Simulation summary

Q: What does rev-vdW-DF2 give for CH₃C(O)CHC(CH₂)O* on Ru(101̄1)?
A: The d(C_ads–Ru_surf), shortest is 2.14 Å, the d(O_ads–Ru_surf), shortest is 2.10 Å, the longest C-C bond length in the adsorbate is 1.51 Å and the longest intra-adsorbate C-O bond length is 1.37 Å.